1. C2 N1 Nb1 Ti2 (1 1 0) surface in I4mm, 13.0 Å thin film: PET-OMat-S (machine-learned potential) surface energy 1.19 J/m2
2. Al2 Bi1 Pd9 in P4/mmm, neutral Al vacancy, 48-site supercell: HSE06 density of states within about 0.4 eV of the Fermi level 0.397 states/eV per atom
3. Cu1 Mg4 O5 (1 1 0) surface in I4/mmm, 8.4 Å thin film: r2SCAN+D4 density of states within about 0.2 eV of the Fermi level 0.095 states/eV per atom, spin polarisation near the Fermi level -99.93 %, largest spin moment on one atom 0.754 μB
4. As2 Ba1 Ca1 (11-20) surface in P-6m2, 7.1 Å thin film: HSE06 (remark: doubtful: the cells may differ in a second way, such as a distortion that only some of them made, so their differences needn't come from the stated change) computed band gap 0.00 eV
5. Sb1 Sc2 Se1 (1 0 0) surface in Pnma, 10.2 Å thin film: r2SCAN surface energy 1.24 J/m2
6. cubic perovskite strontium metasilicate, Ir-for-Si substitution, substituted fraction x = 1/8: DD-PBE0 computed widest gap near the Fermi level 2.553 eV, net spin moment of the cell 1 μB
7. Ag1 Cu5 in Amm2: r2SCAN volume 12.5 Å³/atom
8. Al1 Pd9 Zr2 in P4/mmm, neutral Al-on-Zr antisite, 24-site supercell: r2SCAN (remark: doubtful: the cell, or its vacuum, may be too small for this result) mean outward shift of the defect site's first shell of neighbours -0.026 Å, largest shift of a host atom 0.120 Å
9. Mg3 S1 Se2 (0 0 1) surface in Immm, 11.4 Å thin film: HSE06 electron affinity 3.40 eV
10. Pt2Zn4AlSi in P-6m2, (11-20) surface, 10.4 Å film: PBEsol work function 4.78 eV
11. Ge5 Si1 W3 in C2: PBEsol energy of formation -0.01 eV/atom
12. SrBPO<sub>5</sub> (strontium borophosphate) in P3<sub>1</sub>, Ge-for-P substitution, substituted fraction x = 1/9: r2SCAN net spin moment of the cell 1 μB, largest spin moment on one atom 0.203 μB
13. Cd4 S1 Te3 in Cm: PBEsol lattice constant a 7.719 Å, lattice constant b 4.467 Å, lattice constant c 14.80 Å, density 5.713 g/cm³, mean distance to the nearest neighbour 2.692 Å, mean distance from S to its 4 nearest neighbours 2.616 Å
14. PdNi6 in I4/mmm, Au substituting for Ni (site 2 of 3), 1 in 30: r2SCAN density of states within about 0.4 eV of the Fermi level 1.187 states/eV per atom, spin polarisation near the Fermi level -73.66 %, net spin moment of the cell 23.37 μB, largest spin moment on one atom 0.852 μB
15. C2 S1 Si1 Ti4 in P-6m2, P-for-C substitution, substituted fraction x = 1/8: r2SCAN substitution energy 1.07 eV
16. N1 Ti2 V2 in P4/mmm: PET-OMAD-S (machine-learned potential) volume 12.9 Å³/atom